DFT results

IrTiGe in P6̄2c
functional: DFT-r2SCAN
permittivity at 633 nm (ε1): 12
permittivity at 633 nm (ε2): 28

Y₆Se₃S₂ in R3̄m
functional: DFT-HSE06
theoretical band gap: 0.00 eV

ZnMg₃Sr₆ in P2₁/m
functional: DFT-r2SCAN
resistivity times mean free path along worst axis: 43.8 ×10⁻¹⁶ Ω m²

AlNbB in Cmcm
functional: DFT-r2SCAN
field gradient Vzz (Nb): -5.05 ×10²¹ V/m²
field gradient's asymmetry (Nb): 0.60
quadrupole coupling size (Nb): 39.1 MHz
highest NQR line (Nb): 6.32 MHz
field gradient Vzz (Al): -1.05 ×10²¹ V/m²
field gradient's asymmetry (Al): 0.38

La₄Si₂Sb in I4̄2d
functional: DFT-r2SCAN
states at the Fermi level per eV per atom of its element (La 5d): 1.33
states at the Fermi level per eV per atom of its element (La 4f): 0.098
states at the Fermi level per eV per atom of its element (Si 3p): 0.16
states at the Fermi level per eV per atom of its element (Sb 5s): 0.010
states at the Fermi level per eV per atom of its element (Sb 5p): 0.095

NpRhNa₂Se₄ in P2/m
functional: DFT-r2SCAN
electron mass (along b): 0.47 m_e
electron mass (at 8° from a): 0.78 m_e
electron mass (at 8° from the normal to the ab plane): 1.0 m_e

K2CdPH in P21/m
functional: r2SCAN + SOC
valence spin splitting: 0.00 meV
valence spin splitting coefficient α: 0.00 eV Å
conduction spin splitting: 0.00 meV
conduction spin splitting coefficient α: 0.00 eV Å

Zn₂Cu₉La in I4₁/amd
functional: DFT-r2SCAN
energy of formation: -0.11 eV/atom